Calculated properties

Cu2SnS3 (space group C2)
functional: r2SCAN+rVV10
density: 4.79 g/cc
energy relative to competing phases: 39 meV/atom
cohesive energy (E_coh): 3.90 eV/atom
Fermi-level density of states: 0.02 per eV per atom
measured: Cu2SnS3 (cubic, F-43m): density = 4.68 g/cm³ (directly measured)

HfRh3 (space group Pm-3m)
functional: r2SCAN
bulk modulus B: 240 GPa

cubic Co7Pt (space group Fm-3m)
functional: r2SCAN
density: 10.90 g/cc
cohesive energy (E_coh): 4.85 eV/atom
Fermi-level density of states: 0.809 per eV per atom

tetragonal La2Pt2Pb (space group P4/mbm)
functional: r2SCAN+rVV10
bulk modulus B: 93 GPa

monoclinic HgAl2Te4 (space group P21/m)
functional: r2SCAN+rVV10
E_f: -0.4 eV/atom

orthorhombic AgSrBiTe3 (space group Cmcm)
functional: r2SCAN+rVV10
density: 7.00 g/cc
energy relative to competing phases: 34 meV/atom
cohesive energy (E_coh): 3.31 eV/atom

hexagonal RbTl3 (space group P63/mmc)
functional: r2SCAN
cell volume per atom: 38 A^3/atom

RbCu2VO5 (space group P4mm)
functional: r2SCAN
density: 4.18 g/cc
energy relative to competing phases: 125 meV/atom
cohesive energy (E_coh): 4.67 eV/atom